[GGA-PBEsol] B2 LiBr: energy relative to the wurtzite structure = 245.0 meV/atom
[DFT-LDA] ZnS (P6_3/mmc): energy relative to the wurtzite structure = 304.0 meV/atom